Simulation summary

## TiNi2Sn (space group Fm-3m), Si substituting for Sn, 1 in 8
DFT (PBEsol) results
density of states within about 0.4 eV of the Fermi level: 0.647 states/eV per atom

## TiWNi₂Si₂ (010) surface (space group P2₁/m), 3.6 Å film
r2SCAN meta-GGA results
surface energy: 2.5 J/m2

## NiAl₂ (100) surface (space group C2/m), 19.3 Å film
DFT (PBEsol) results
surface energy: 1.2 J/m2

## Ba₂InPbP (010) surface (space group P2₁/m), 9.5 Å film
r2SCAN meta-GGA results
ionization energy: 3.2 eV

## Zr₂MoAu (110) surface (space group P4/mmm), 4.8 Å film
DFT (PBEsol) results
work function: 4.0 eV

## Mg₃HfAu₄ (space group P4/mmm)
MS-PBEl results
remark: doubtful: it includes the strain energy of another functional's geometry
formation energy: -0.6 eV/atom

## TiTa₂C₂ (110) surface (space group C2/c), 17.7 Å film
HSE06 hybrid DFT results
density of states within about 0.2 eV of the Fermi level: 0.338 states/eV per atom

## Pb2CdSn2S5 (space group R-3m), (11-20) surface, 6.1 Å film
DFT (PBEsol) results
work function: 4.4 eV

## Sr₃Ga₂O₆ (101) surface (space group I4/mmm), 3.8 Å film
DFT (PBEsol) results
electron affinity: 3.2 eV

## Ta₃WRu₂ (101) surface (space group P4/mmm), 9.0 Å film
HSE06 hybrid DFT results
remark: doubtful: it includes the strain energy of another functional's geometry
surface energy: 3.4 J/m2

## Ca₂SnGeTe₄ (space group P2/m), neutral antisite Te on the Ge sublattice, 32-atom cell, from the pure elements
DFT (PBEsol) results
formation energy: 1.6 eV

## Co₃C₂Se₂O₁₀ (space group C2/m), Ir at the Co position (site 1 of 2), 1 in 6
PBEsol0 results
theoretical widest gap near the Fermi level: 2.188 eV
theoretical gap between filled and empty levels: 0.539 eV
net spin moment of the cell: 14 μB
largest spin moment on one atom: 2.690 μB

## ordered Ga₀.₃₇₅Al₀.₆₂₅As (space group Pm)
r2SCAN meta-GGA results
lattice constant a: 8.026 Å
lattice constant b: 4.017 Å
lattice constant c: 11.34 Å

## OsCl₄ (space group Cmmm), Sb at the Os position, 1 in 6
r²SCANh results
remark: doubtful: the moment doesn't fit the electron count, so bands are partly filled on this k-mesh
theoretical widest gap near the Fermi level: 0.701 eV
theoretical gap between filled and empty levels: 0.000 eV
net spin moment of the cell: 2 μB
largest spin moment on one atom: 1.262 μB

## MoPd₂Ge₃ (space group Pmc2₁), neutral antisite Pd on the Ge sublattice (next to 2 Ge, 1 Mo and 5 Pd), 24-atom cell
DFT (PBEsol) results
density of states within about 0.4 eV of the Fermi level: 0.406 states/eV per atom

## BeCd₄Se₅ (space group I-4), As at the Se position (next to 4 Cd), 1 in 15
TASK results
theoretical widest gap near the Fermi level: 1.910 eV
theoretical gap between filled and empty levels: 0.000 eV